Computed values

## orthorhombic Mg4Te3S (Pmm2, No. 25)
r2SCAN and r2SCAN+rVV10 results
largest component of the Pockels tensor: 0.95 pm/V
largest EO figure of merit n³r: 9.92 pm/V
max. EO figure of merit n³r/ε_r (ε_r parallel to the field): 1.38 pm/V

## Li2MnSiO4 (Pc), at 600 K
r2SCAN+U results
100 × F_cubic/F_harmonic at classical thermal displacements: 24
four-phonon scattering as a percentage of all scattering of heat-carrying phonons: 10
percentage contribution of tunneling to thermal conductivity: 14

## MgGaRhO4 (Imma)
r²SCAN results
one-dimensional rms displacement of Mg atoms at 0 K: 0.048 Å
one-dimensional rms displacement of Ga atoms at 0 K: 0.035 Å
one-dimensional rms displacement of Rh atoms at 0 K: 0.028 Å
one-dimensional rms displacement of O atoms at 0 K: 0.050 Å

## YBiO3 (Pnma), at 300 K
r²SCAN results
median free path ℓ of the phonons that carry heat: 32 nm
median group velocity v_g of the heat carriers: 2.2 km/s
median heat-carrier lifetime: 15 ps

## orthorhombic KCu2NbS4 (Ama2, No. 40)
r²SCAN results
average phonon frequency of the K atoms: 65 cm^-1
average phonon frequency of the Cu atoms: 135 cm^-1
average phonon frequency of the Nb atoms: 232 cm^-1
average phonon frequency of the S atoms: 251 cm^-1

## Rb5Au3O2 (Pbam), at 300 K
r2SCAN+rVV10 results
κ_L along a: 0.43 W/mK
lattice thermal conductivity along the b axis: 0.46 W/mK
phonon thermal conductivity parallel to c: 0.52 W/mK

## trigonal BaCu2SnS4 (P3121, No. 152)
r²SCAN results
longitudinal piezoelectric e constant maximised over direction: 0.14 C m⁻²
largest longitudinal piezoelectric charge coefficient: 2.4 pC/N
largest shear piezoelectric strain coefficient: 4.9 pC/N
abs(d_h): 0.0 pC/N
maximum g_33 over all directions: 22.8 mV m/N
largest squared thickness coupling factor: 0.2 %

## rhombohedral HgGa4P4Se (R3m, No. 160)
r2SCAN+SOC results
remark: The undoped crystal's own electrons and holes change the coefficient by 10 μV/K or more up to 10¹⁸ per cm³ at 900 K, and the second set's often at heavier doping and lower temperature too. Those values hang on the gap, and on giving electrons and holes the same relaxation time. r2SCAN usually makes a gap too narrow. HSE06 gives these bands a gap of 1.53 eV
electrical conductivity per relaxation time σ/τ of the undoped material at 600 K: 7.8e-05 ×10¹⁸ per Ω m s
electrical conductivity per relaxation time σ/τ of the undoped material at 900 K: 0.0057 ×10¹⁸ per Ω m s